Computed values

r²SCAN predicts that Ta₃Nb₂Zn (space group P4/mmm) has a volume of 17.3 Å³ per atom.